Computed values

Formula & System & Functional & Remark & Ir 4f7/2 XPS peak position on a Fermi-referenced binding-energy scale calibrated with one measured line [eV] & Binding energy offset of the iridium 4f7/2 photoemission peak from the substrate's own peak [eV] \\
\hline
bare (111)-oriented iridium surface & surface Ir atom (bonded to H and 9 Ir, and to Si of the adsorbate; 0.2 Å above the adsorbate-free surface's top heavy atom) beside reacted SiHMe3 (split into C3H9Si (on Ir) and H (on Ir)), surface concentration Γ = 0.98 nm⁻² & PBEsol ΔSCF on r2SCAN+rVV10 geometries & its lab check passed, but had no case like this; other products may be lower & 60.40 & -0.41 \\